Computed values

compound  space group  method  result
MgAg2Al  P4/mmm  r2SCAN meta-GGA  ħω_p 7.25 eV; square root of the mean-square Fermi velocity 13.0 ×10⁵ m/s; λ × ρ_0 12.6 ×10⁻¹⁶ Ω m²; lowest free-carrier plasma energy 6.57 eV; maximum plasma energy ħω_p 7.57 eV; product of resistivity and electron mean free path along the most favourable axis 11.7 ×10⁻¹⁶ Ω m²
Ca3Au2Ga4  C2/m  r2SCAN meta-GGA  ħω_p 3.69 eV; square root of the mean-square Fermi velocity 5.24 ×10⁵ m/s; λ × ρ_0 20.9 ×10⁻¹⁶ Ω m²; lowest free-carrier plasma energy 2.64 eV; maximum plasma energy ħω_p 4.40 eV; product of resistivity and electron mean free path along the most favourable axis 14.9 ×10⁻¹⁶ Ω m²
Sc3RuZn2  P4/mmm  r2SCAN meta-GGA  ħω_p 5.12 eV; square root of the mean-square Fermi velocity 5.44 ×10⁵ m/s; λ × ρ_0 10.6 ×10⁻¹⁶ Ω m²; lowest free-carrier plasma energy 5.06 eV; maximum plasma energy ħω_p 5.23 eV; product of resistivity and electron mean free path along the most favourable axis 10.5 ×10⁻¹⁶ Ω m²
tetragonal AgNiMg4  P4/mmm  r2SCAN meta-GGA  ħω_p 6.59 eV; square root of the mean-square Fermi velocity 8.94 ×10⁵ m/s; λ × ρ_0 10.6 ×10⁻¹⁶ Ω m²; lowest free-carrier plasma energy 6.47 eV; maximum plasma energy ħω_p 6.64 eV; product of resistivity and electron mean free path along the most favourable axis 10.1 ×10⁻¹⁶ Ω m²
ThCr2Si2-type Co2SmP2  -  r2SCAN meta-GGA  ħω_p 3.45 eV; square root of the mean-square Fermi velocity 4.04 ×10⁵ m/s; λ × ρ_0 17.7 ×10⁻¹⁶ Ω m²; lowest free-carrier plasma energy 3.26 eV; maximum plasma energy ħω_p 3.80 eV; product of resistivity and electron mean free path along the most favourable axis 15.9 ×10⁻¹⁶ Ω m²
TaNb2Mn  I4/mmm  r2SCAN meta-GGA  ħω_p 6.22 eV; square root of the mean-square Fermi velocity 6.01 ×10⁵ m/s; λ × ρ_0 8.06 ×10⁻¹⁶ Ω m²; lowest free-carrier plasma energy 4.70 eV; maximum plasma energy ħω_p 6.86 eV; product of resistivity and electron mean free path along the most favourable axis 6.70 ×10⁻¹⁶ Ω m²
monoclinic Sc6BiSe3  P21/m  r2SCAN meta-GGA  ħω_p 1.69 eV; square root of the mean-square Fermi velocity 1.96 ×10⁵ m/s; λ × ρ_0 37.0 ×10⁻¹⁶ Ω m²; lowest free-carrier plasma energy 1.38 eV; maximum plasma energy ħω_p 2.11 eV; product of resistivity and electron mean free path along the most favourable axis 25.7 ×10⁻¹⁶ Ω m²
Sc6CrRu5  Cmmm  r2SCAN meta-GGA  ħω_p 4.44 eV; square root of the mean-square Fermi velocity 4.85 ×10⁵ m/s; λ × ρ_0 13.1 ×10⁻¹⁶ Ω m²; lowest free-carrier plasma energy 4.33 eV; maximum plasma energy ħω_p 4.64 eV; product of resistivity and electron mean free path along the most favourable axis 12.2 ×10⁻¹⁶ Ω m²
monoclinic Zn3Ir2Mg2  C2/m  r2SCAN meta-GGA  ħω_p 4.29 eV; square root of the mean-square Fermi velocity 6.65 ×10⁵ m/s; λ × ρ_0 18.5 ×10⁻¹⁶ Ω m²; lowest free-carrier plasma energy 3.88 eV; maximum plasma energy ħω_p 4.89 eV; product of resistivity and electron mean free path along the most favourable axis 14.3 ×10⁻¹⁶ Ω m²
Ti3TaS8  R-3m  r2SCAN+rVV10  ħω_p 2.64 eV; square root of the mean-square Fermi velocity 3.70 ×10⁵ m/s; λ × ρ_0 27.8 ×10⁻¹⁶ Ω m²; lowest free-carrier plasma energy 1.32 eV; maximum plasma energy ħω_p 3.09 eV; product of resistivity and electron mean free path along the most favourable axis 20.7 ×10⁻¹⁶ Ω m²
hexagonal SnPt3La2  P63/mmc  r2SCAN meta-GGA  ħω_p 2.80 eV; square root of the mean-square Fermi velocity 3.04 ×10⁵ m/s; λ × ρ_0 24.1 ×10⁻¹⁶ Ω m²; lowest free-carrier plasma energy 1.72 eV; maximum plasma energy ħω_p 3.21 eV; product of resistivity and electron mean free path along the most favourable axis 19.5 ×10⁻¹⁶ Ω m²
monoclinic Pt4NiV  C2/m  r2SCAN meta-GGA  ħω_p 4.06 eV; square root of the mean-square Fermi velocity 3.12 ×10⁵ m/s; λ × ρ_0 10.3 ×10⁻¹⁶ Ω m²; lowest free-carrier plasma energy 3.83 eV; maximum plasma energy ħω_p 4.48 eV; product of resistivity and electron mean free path along the most favourable axis 8.94 ×10⁻¹⁶ Ω m²
hexagonal Mn2Zr  P63/mmc  r2SCAN meta-GGA  ħω_p 1.78 eV; square root of the mean-square Fermi velocity 2.11 ×10⁵ m/s; λ × ρ_0 35.1 ×10⁻¹⁶ Ω m²; lowest free-carrier plasma energy 1.66 eV; maximum plasma energy ħω_p 1.99 eV; product of resistivity and electron mean free path along the most favourable axis 29.0 ×10⁻¹⁶ Ω m²
tetragonal AgMnCaP  P4/nmm  r2SCAN meta-GGA  ħω_p 2.91 eV; square root of the mean-square Fermi velocity 3.26 ×10⁵ m/s; λ × ρ_0 23.8 ×10⁻¹⁶ Ω m²; lowest free-carrier plasma energy 1.79 eV; maximum plasma energy ħω_p 3.34 eV; product of resistivity and electron mean free path along the most favourable axis 20.7 ×10⁻¹⁶ Ω m²
orthorhombic SnTmGe  Cmcm  r2SCAN meta-GGA  ħω_p 5.53 eV; square root of the mean-square Fermi velocity 8.37 ×10⁵ m/s; λ × ρ_0 14.5 ×10⁻¹⁶ Ω m²; lowest free-carrier plasma energy 3.82 eV; maximum plasma energy ħω_p 6.82 eV; product of resistivity and electron mean free path along the most favourable axis 10.1 ×10⁻¹⁶ Ω m²
monoclinic AlNb4Ta  C2/m  r2SCAN meta-GGA  ħω_p 4.22 eV; square root of the mean-square Fermi velocity 4.14 ×10⁵ m/s; λ × ρ_0 12.4 ×10⁻¹⁶ Ω m²; lowest free-carrier plasma energy 3.16 eV; maximum plasma energy ħω_p 5.05 eV; product of resistivity and electron mean free path along the most favourable axis 8.91 ×10⁻¹⁶ Ω m²
tetragonal Cu2YSi2  P4/nmm  r2SCAN meta-GGA  ħω_p 4.62 eV; square root of the mean-square Fermi velocity 6.34 ×10⁵ m/s; λ × ρ_0 15.4 ×10⁻¹⁶ Ω m²; lowest free-carrier plasma energy 4.17 eV; maximum plasma energy ħω_p 4.82 eV; product of resistivity and electron mean free path along the most favourable axis 14.3 ×10⁻¹⁶ Ω m²
tetragonal Al4Mn2Sc  I4/mmm  r2SCAN meta-GGA  ħω_p 2.97 eV; square root of the mean-square Fermi velocity 3.24 ×10⁵ m/s; λ × ρ_0 19.0 ×10⁻¹⁶ Ω m²; lowest free-carrier plasma energy 2.90 eV; maximum plasma energy ħω_p 3.12 eV; product of resistivity and electron mean free path along the most favourable axis 17.4 ×10⁻¹⁶ Ω m²
tetragonal Au5Ca2Si2  P4/mmm  r2SCAN meta-GGA  ħω_p 5.42 eV; square root of the mean-square Fermi velocity 8.70 ×10⁵ m/s; λ × ρ_0 15.1 ×10⁻¹⁶ Ω m²; lowest free-carrier plasma energy 5.03 eV; maximum plasma energy ħω_p 5.60 eV; product of resistivity and electron mean free path along the most favourable axis 14.2 ×10⁻¹⁶ Ω m²
tetragonal Ir5MgLa2B2  P4/mbm  r2SCAN meta-GGA  ħω_p 3.73 eV; square root of the mean-square Fermi velocity 5.21 ×10⁵ m/s; λ × ρ_0 20.2 ×10⁻¹⁶ Ω m²; lowest free-carrier plasma energy 3.03 eV; maximum plasma energy ħω_p 4.03 eV; product of resistivity and electron mean free path along the most favourable axis 18.6 ×10⁻¹⁶ Ω m²
cubic Rh4MgLa  F-43m  r2SCAN meta-GGA  ħω_p 4.01 eV; square root of the mean-square Fermi velocity 3.80 ×10⁵ m/s; λ × ρ_0 12.2 ×10⁻¹⁶ Ω m²
MnB2  Pmmn  r2SCAN meta-GGA  ħω_p 2.08 eV; square root of the mean-square Fermi velocity 2.44 ×10⁵ m/s; λ × ρ_0 31.7 ×10⁻¹⁶ Ω m²; lowest free-carrier plasma energy 1.96 eV; maximum plasma energy ħω_p 2.26 eV; product of resistivity and electron mean free path along the most favourable axis 28.3 ×10⁻¹⁶ Ω m²
rhombohedral AlCu2Y  R-3m  r2SCAN meta-GGA  ħω_p 5.13 eV; square root of the mean-square Fermi velocity 7.03 ×10⁵ m/s; λ × ρ_0 13.7 ×10⁻¹⁶ Ω m²; lowest free-carrier plasma energy 3.72 eV; maximum plasma energy ħω_p 5.71 eV; product of resistivity and electron mean free path along the most favourable axis 11.4 ×10⁻¹⁶ Ω m²
tetragonal SnPt4  I4/m  r2SCAN meta-GGA  ħω_p 5.04 eV; square root of the mean-square Fermi velocity 5.04 ×10⁵ m/s; λ × ρ_0 10.6 ×10⁻¹⁶ Ω m²; lowest free-carrier plasma energy 4.79 eV; maximum plasma energy ħω_p 5.16 eV; product of resistivity and electron mean free path along the most favourable axis 10.4 ×10⁻¹⁶ Ω m²
Zr2Ta4Sn3C3  C2/c  r2SCAN meta-GGA  ħω_p 3.94 eV; square root of the mean-square Fermi velocity 4.33 ×10⁵ m/s; λ × ρ_0 15.6 ×10⁻¹⁶ Ω m²; lowest free-carrier plasma energy 2.01 eV; maximum plasma energy ħω_p 4.64 eV; product of resistivity and electron mean free path along the most favourable axis 11.7 ×10⁻¹⁶ Ω m²
monoclinic NbCrSe4S  P21/m  r2SCAN+rVV10  ħω_p 1.52 eV; square root of the mean-square Fermi velocity 2.60 ×10⁵ m/s; λ × ρ_0 61.0 ×10⁻¹⁶ Ω m²; lowest free-carrier plasma energy 0.60 eV; maximum plasma energy ħω_p 2.31 eV; product of resistivity and electron mean free path along the most favourable axis 28.2 ×10⁻¹⁶ Ω m²
tetragonal PdMg2CaBa  P4/mmm  r2SCAN meta-GGA  ħω_p 3.45 eV; square root of the mean-square Fermi velocity 4.91 ×10⁵ m/s; λ × ρ_0 21.9 ×10⁻¹⁶ Ω m²; lowest free-carrier plasma energy 3.38 eV; maximum plasma energy ħω_p 3.57 eV; product of resistivity and electron mean free path along the most favourable axis 19.6 ×10⁻¹⁶ Ω m²
rhombohedral Cr8NiCu3S16  R3m  r2SCAN meta-GGA  ħω_p 1.32 eV; square root of the mean-square Fermi velocity 1.77 ×10⁵ m/s; λ × ρ_0 58.4 ×10⁻¹⁶ Ω m²; lowest free-carrier plasma energy 1.30 eV; maximum plasma energy ħω_p 1.36 eV; product of resistivity and electron mean free path along the most favourable axis 55.0 ×10⁻¹⁶ Ω m²
monoclinic Al2GaAu7  C2/c  r2SCAN meta-GGA  ħω_p 4.65 eV; square root of the mean-square Fermi velocity 7.49 ×10⁵ m/s; λ × ρ_0 18.3 ×10⁻¹⁶ Ω m²; lowest free-carrier plasma energy 4.51 eV; maximum plasma energy ħω_p 4.80 eV; product of resistivity and electron mean free path along the most favourable axis 17.6 ×10⁻¹⁶ Ω m²
tetragonal CuNi3Y2Si4  P-4m2  r2SCAN meta-GGA  ħω_p 5.20 eV; square root of the mean-square Fermi velocity 6.57 ×10⁵ m/s; λ × ρ_0 12.1 ×10⁻¹⁶ Ω m²; lowest free-carrier plasma energy 4.31 eV; maximum plasma energy ħω_p 5.59 eV; product of resistivity and electron mean free path along the most favourable axis 10.4 ×10⁻¹⁶ Ω m²
cubic InCuIrMg  F-43m  r2SCAN meta-GGA  ħω_p 6.92 eV; square root of the mean-square Fermi velocity 8.51 ×10⁵ m/s; λ × ρ_0 9.43 ×10⁻¹⁶ Ω m²
orthorhombic RhRuCoV  Pmmm  r2SCAN meta-GGA  ħω_p 4.80 eV; square root of the mean-square Fermi velocity 3.86 ×10⁵ m/s; λ × ρ_0 8.95 ×10⁻¹⁶ Ω m²; lowest free-carrier plasma energy 3.66 eV; maximum plasma energy ħω_p 5.55 eV; product of resistivity and electron mean free path along the most favourable axis 6.82 ×10⁻¹⁶ Ω m²